DFT results

Crystal, Space group, System, Theory, Remark, Surface formation energy [J/m²], experiment
beta-InGaO3 (001) surface, -, 5.9 Å slab, PBEsol, -, 1.2, -
anti-CdI2-type Ti2O, P-3m1, "(11-20) surface, 4.5 Å film", LDA, doubtful: it includes the strain energy of another functional's geometry, 2.4, -
cubic CdO (cadmium oxide), F-43m, "(110) facet, 10.8 Å slab", PBEsol, -, 0.8, "CdO (Fm-3m): mean surface energy 0.5 J/m² (rough surface enthalpy from heat of dissolution of powder, heat of solution calorimetry)"
trigonal Si2CGe (11-20) surface, P3m1, 5.1 Å slab, MS2, doubtful: it includes the strain energy of another functional's geometry, 0.8, -
Ag3Al4, C2/m, "(100) surface, 17.2 Å film", MACE-MPA-0 (machine-learned potential), -, 0.8, -
monoclinic FeNiGeSi (100) surface, P2_1, 9.1 Å slab, SevenNet-0 (machine-learned potential), -, 0.8, -
cubic Ta (tantalum), Im-3m, "(001) facet, 13.3 Å slab", EAM (force field), -, 2.3, Ta (Im-3m): mean surface energy 2.5 J/m² (at the melting point)
γ-MoNi3 (100) surface, -, 6.4 Å slab, PW91, -, 2.4, -